Computed values

Q: What does r²SCAN give for Ti4PbSiN2 (space group P-6m2) (on the lattice of Ti4SnSiN2)?
A: The c33 is 294.4 GPa, the c44 is 107.0 GPa, the VRH Poisson's ratio is 0.288, the longitudinal sound velocity vl (polycrystalline) is 6.433 km/s, the transverse elastic wave velocity in the polycrystal is 3.509 km/s and the Debye temperature from elastic constants is 491.9 K.

Task: estimate the GGA-PBEsol result for Zr8NiPtGa2 (space group P422).
Answer: c33 175.5 GPa, c44 29.67 GPa, VRH Poisson's ratio 0.400, longitudinal sound velocity vl (polycrystalline) 4.481 km/s, transverse elastic wave velocity in the polycrystal 1.831 km/s and Debye temperature from elastic constants 230.2 K

Q: What does GGA-PBEsol give for Ba4AsTe2Br (space group I4/mmm)?
A: The c33 is 57.13 GPa, the c44 is 10.66 GPa, the VRH Poisson's ratio is 0.266, the longitudinal sound velocity vl (polycrystalline) is 3.235 km/s, the transverse elastic wave velocity in the polycrystal is 1.828 km/s and the Debye temperature from elastic constants is 177.5 K.

Q: What does GGA-PBEsol give for CaPt3B (space group P4mm)?
A: The c33 is 240.6 GPa, the c44 is 16.17 GPa, the VRH Poisson's ratio is 0.399, the longitudinal sound velocity vl (polycrystalline) is 4.095 km/s, the transverse elastic wave velocity in the polycrystal is 1.681 km/s and the Debye temperature from elastic constants is 227.6 K.

Q: What does GGA-PBEsol give for Ti4VN4 (space group I4/m)?
A: The c33 is 541.6 GPa, the c44 is 141.2 GPa, the VRH Poisson's ratio is 0.236, the longitudinal sound velocity vl (polycrystalline) is 9.279 km/s, the transverse elastic wave velocity in the polycrystal is 5.457 km/s and the Debye temperature from elastic constants is 836.4 K.

Q: What does r²SCAN give for Zr3TiIn2C2 (space group P3m1)?
A: The c33 is 237.2 GPa, the c44 is 81.99 GPa, the VRH Poisson's ratio is 0.210, the longitudinal sound velocity vl (polycrystalline) is 6.058 km/s, the transverse elastic wave velocity in the polycrystal is 3.669 km/s and the Debye temperature from elastic constants is 464.3 K.

Q: What does r²SCAN give for LaCoGe (space group I4_1md)?
A: The c33 is 141.7 GPa, the c44 is 24.98 GPa, the VRH Poisson's ratio is 0.357, the longitudinal sound velocity vl (polycrystalline) is 4.388 km/s, the transverse elastic wave velocity in the polycrystal is 2.071 km/s and the Debye temperature from elastic constants is 252.0 K.

Task: estimate the r²SCAN result for K2ZnSnSe4 (space group I-42m).
Answer: c33 79.72 GPa, c44 12.96 GPa, VRH Poisson's ratio 0.240, longitudinal sound velocity vl (polycrystalline) 3.248 km/s, transverse elastic wave velocity in the polycrystal 1.900 km/s and Debye temperature from elastic constants 208.0 K

Q: What does GGA-PBEsol give for Ba2HfTaO6 (space group P4/mmm)?
A: The c33 is 372.5 GPa, the c44 is 78.35 GPa, the VRH Poisson's ratio is 0.275, the longitudinal sound velocity vl (polycrystalline) is 6.003 km/s, the transverse elastic wave velocity in the polycrystal is 3.347 km/s and the Debye temperature from elastic constants is 461.7 K.

Q: What does GGA-PBEsol give for HfGeO4 (space group I-4m2)?
A: The c33 is 261.4 GPa, the c44 is 44.91 GPa, the VRH Poisson's ratio is 0.354, the longitudinal sound velocity vl (polycrystalline) is 6.110 km/s, the transverse elastic wave velocity in the polycrystal is 2.903 km/s and the Debye temperature from elastic constants is 421.2 K.

Task: estimate the GGA-PBEsol result for Ba2MgCd4Al3 (space group P-4m2).
Answer: c33 56.55 GPa, c44 30.58 GPa, VRH Poisson's ratio 0.299, longitudinal sound velocity vl (polycrystalline) 3.703 km/s, transverse elastic wave velocity in the polycrystal 1.982 km/s and Debye temperature from elastic constants 223.6 K

Task: estimate the GGA-PBEsol result for Ta5W4Ni (space group P4/mmm).
Answer: c33 378.1 GPa, c44 65.27 GPa, VRH Poisson's ratio 0.363, longitudinal sound velocity vl (polycrystalline) 4.489 km/s, transverse elastic wave velocity in the polycrystal 2.084 km/s and Debye temperature from elastic constants 276.9 K